Calculated properties

1. GaAl$_{3}$Sb$_{2}$As$_{2}$ (space group Amm2, No. 38): sX-LDA (remark: doubtful: it includes the strain energy of another functional's geometry) energy of mixing from Al2SbAs and Ga2SbAs in the Cmmm structure 2.729 meV/atom